HSE06 gives Bi2ICl [C2/m] a computed minimum direct energy gap of 1.30 eV.